Calculated properties

A (10-10)-oriented surface of BaAuSb (space group P6_3/mmc) (outermost layer Au (out of AuSb), subsurface Sb (out of AuSb) and 2 Ba) was studied in r²SCAN+rVV10, where its outer atoms move out from slab middle (Au) equals -0.49 Å. Within HSE, O vacancy in BaSiO3 (space group P212121) (site 4a at 0.24 0.08 0.9) (remark: further charges may be stable) is found to have a zero phonon line (hole capture at charge -1) of 6.17 eV, a relaxation energy (hole capture at charge -1) of 0.97 eV, a mean phonon energy (hole capture at charge -1) of 55 meV, a classical barrier to nonradiative capture (hole capture at charge -1) of 6.95 eV, an emission peak if radiative (hole capture at charge -1) of 5.20 eV and an emission width at 300 K (hole capture at charge -1) of 0.61 eV. Within r²SCAN+rVV10 with HSE06 band edges, Ni_Mg in MgCd2Te3 (space group Cc) (in the growth limit that most favours this defect) is found to have a formation energy with Fermi level at valence band top (charge +2) of 0.99 eV, a formation energy with Fermi level at valence band top (charge +1) of 0.63 eV, a formation energy with Fermi level at valence band top (charge 0) of 0.81 eV, a formation energy with Fermi level at valence band top (charge -1) of 2.27 eV and a formation energy with Fermi level at valence band top (charge -2) of 4.75 eV. The (001) surface of Li2Sn(OH)6 (space group P21/c) (ending in H over O, from the bulk band edges) was studied in r²SCAN, where its electron affinity equals 1.87 eV. Within r²SCAN, V_Ni[0] in awaruite (FeNi3) (Ni-rich chemical potentials) is found to have a unrelaxed formation energy of 1.84 eV and a change of net moment of -0.8 μB. Within r²SCAN+rVV10, the (10-11) surface of Pr2Co2I (space group P63/mmc) (ending in Pr over Co, Co, Pr and I) (remark: 4f moments left out) is found to have a moment within spheres of topmost atoms (Co) of 1.64 μB. Within r²SCAN with HSE06 band edges, La_Ba in BaPd(SO4)2 (space group C2/m) is found to have an emission width at 300 K (hole capture at charge 0) of 0.71 eV. Within r²SCAN, a (112)-oriented surface of La2Au3Ga4Al (space group P-4m2) (outermost layer AuGa, subsurface La2AuGa2Al) is found to have a tensile surface stress averaged over directions of 1.3 N/m.